PdSeO4 in C2/c by DFT-PBEsol → Se-site bond length averaged over the 4 nearest neighbours 1.692 angstrom
Mn3MgSeTe3 in C2, No. 5 by DFT-PBEsol → Se-site bond length averaged over the 4 nearest neighbours 2.500 angstrom